Q: What does r2SCAN give for the recoil ejection of HfF from the surface of HfO2(-111) (monoclinic), bare slab with 3.1 HF per nm² added (entire HfF fragment knocked perpendicularly away from the surface, initially held by 5 Hf–O bonds with its Hf atom 2.23 Å lower than the highest atom, lateral cell area 1.31 nm², 0 K)?
A: The mean Hf-O bond length between it and the substrate before the kick is 2.08 angstrom, the d_Hf–F (intragroup, before kick) is 2.00 angstrom, the net Bader charge on the group before the kick is 1.87 e, the initial Bader charge of the Hf recoil atom is 2.62 e and the average QTAIM charge of the O atoms directly bonded to it before the impulse is -1.31 e.